RPBE//rev-vdW-DF2 run on an adlayer of N(CH3)2 on Si-terminated CoSi2(111), 1.12 nm² cell (remark: not checked against measurements; the surface itself rearranges; the thin slab's top layer has slid) finished: average formation energy per adsorbate at a coverage of 6.3 nm⁻², relative to gas-phase CH4, NH3 and H2 = 3.37 eV
r²SCAN+rVV10//rev-vdW-DF2 run on an adlayer of atomic P on Mo(110), 1.12 nm² cell finished: ΔE_f per adsorbate at 14.3 nm^-2 vs. PH3(g) and H2(g), mean = -1.36 eV, ΔE_f per adsorbate at 15.2 nm^-2 vs. PH3(g) and H2(g), mean = -1.25 eV
RPBE//rev-vdW-DF2 run on atomic Mo adlayer on Si-terminated Mo5Si3(110), A = 1.01 nm² (remark: not checked against measurements; lies above a mixture of thinner and denser layers in rev-vdW-DF2) finished: adsorbate formation energy averaged over the layer, 4.0 nm⁻², taking Mo(s) as the zero of energy for Mo = 0.99 eV, adsorbate formation energy averaged over the layer, 6.0 nm⁻², taking Mo(s) as the zero of energy for Mo = 0.81 eV, adsorbate formation energy averaged over the layer, 8.0 nm⁻², taking Mo(s) as the zero of energy for Mo = 0.79 eV, adsorbate formation energy averaged over the layer, 9.9 nm⁻², taking Mo(s) as the zero of energy for Mo = 0.71 eV, adsorbate formation energy averaged over the layer, 11.9 nm⁻², taking Mo(s) as the zero of energy for Mo = 0.59 eV
r²SCAN+rVV10//rev-vdW-DF2 run on SiH adlayer on the Si-terminated C54 TiSi2(111) surface, A = 1.36 nm² (remark: not checked against measurements; lies above a mixture of thinner and denser layers in rev-vdW-DF2) finished: ΔE_f per adsorbate at 4.4 nm^-2 vs. SiH4(g) and H2(g), mean = -0.31 eV
r²SCAN+rVV10//rev-vdW-DF2 run on Al(CH3) adlayer on the Al-terminated γ-TiAl(110) surface, A = 1.37 nm² (remark: not checked against measurements; at best metastable in rev-vdW-DF2; the slab's lower magnetic state isn't used) finished: E_form per adsorbate (mean, 10.2 nm⁻², reference states Al(s), CH4(g), H2(g)) = 0.31 eV, E_form per adsorbate (mean, 11.0 nm⁻², reference states Al(s), CH4(g), H2(g)) = 0.47 eV
r²SCAN+rVV10//rev-vdW-DF2 run on SiH3* adlayer on Ni–Si-terminated NiSi(010) (cell axes b < a < c), A = 1.16 nm² (remark: not checked against measurements; at best metastable in rev-vdW-DF2) finished: ΔE_f per adsorbate at 0.9 nm^-2 vs. SiH4(g) and H2(g), mean = -1.04 eV, ΔE_f per adsorbate at 2.6 nm^-2 vs. SiH4(g) and H2(g), mean = -1.04 eV, ΔE_f per adsorbate at 6.1 nm^-2 vs. SiH4(g) and H2(g), mean = -1.00 eV, ΔE_f per adsorbate at 7.8 nm^-2 vs. SiH4(g) and H2(g), mean = -0.69 eV
r²SCAN+rVV10//rev-vdW-DF2 run on layer of atomic nitrogen adsorbed on silicon-terminated TiSi(210) (cell axes ordered b < c < a), A = 0.97 nm² (remark: not checked against measurements; the surface itself rearranges; lies above a mixture of thinner and denser layers in rev-vdW-DF2; may be too high, as it was run without spin; may be far too high, as forms that rebuild the surface were set aside) finished: mean reaction energy per adsorbate for forming the adlayer from N2(g), at 12.3 nm⁻² = -1.05 eV
r²SCAN+rVV10//rev-vdW-DF2 run on adlayer of IrCp on Ir(211), A = 1.09 nm² (remark: not checked against measurements) finished: E_form per adsorbate (mean, 0.9 nm⁻², reference states Ir(s), CH4(g), H2(g)) = 4.15 eV, E_form per adsorbate (mean, 1.8 nm⁻², reference states Ir(s), CH4(g), H2(g)) = 4.23 eV, E_form per adsorbate (mean, 2.7 nm⁻², reference states Ir(s), CH4(g), H2(g)) = 4.44 eV, E_form per adsorbate (mean, 3.7 nm⁻², reference states Ir(s), CH4(g), H2(g)) = 5.05 eV